RhPd$_{12}$Au$_{3}$ [P4/mmm, No. 123] by HSE -> calculated electronic band gap 0.0 eV